DFT (r2SCAN) gives tetragonal HoPS<sub>4</sub> in #142 (at 600 K) an a-axis κ<sub>ph</sub> within one 100 nm crystallite of 0.64 W/m·K, a lattice contribution to the thermal conductivity along b within one grain of size 100 nm of 0.64 W/m·K and a lattice thermal conductivity κ<sub>L</sub> of an individual 100 nm crystallite along the c axis of 0.72 W/m·K.